DFT results

orthorhombic Cs-Rb-Tl-Bi compound CsRbTlBi (#44), (010) facet, 12.5 Å film
functional: HISS
remark: doubtful: it includes the strain energy of another functional's geometry
E_surf: 0.15 J m⁻²

monoclinic V-Fe compound V11Fe (#12), neutral vanadium monovacancy (v_V) (site 1 of 5), 24-atom cell, Fe-rich
functional: r2SCAN+rVV10
energy of formation: 2.53 eV

cubic ZnTe (zinc telluride) (#216), Zn-site Ca (Ca_Zn), 1 in 16
functional: HSE06 hybrid DFT
theoretical largest E_g near the Fermi energy: 2.187 eV
theoretical electronic gap between occupied and empty levels: 2.187 eV
observed: undoped ZnTe (F-43m): band gap 2.26 eV (bulk)

tetragonal Rb2KNbO4 (rubidium potassium niobium oxide) (#121), neutral interstitial H atom (H_i), 32-atom cell
functional: HSE06 hybrid DFT
remark: doubtful
total spin moment per cell: 0.500 μ_B
largest local magnetic moment (spin contribution): 0.014 μ_B